Formula; Space group; Case; Functional; Remark; Result
GeSSe; -; two-dimensional crystal, at the lattice parameters of PtSSe; r²SCAN; doubtful; electron affinity 6.1 eV
ordered Zr₀.₅Ti₀.₅Si; Pmc2₁; under uniaxial strain of +1% in the [001] direction; r²SCAN; -; "lattice constant a 3.704 Å; lattice constant b 5.160 Å; lattice constant c 6.863 Å; density 4.944 g/cm³; mean distance to the nearest neighbour 2.540 Å; shortest distance from Ti to its first shell of neighbours 2.669 Å"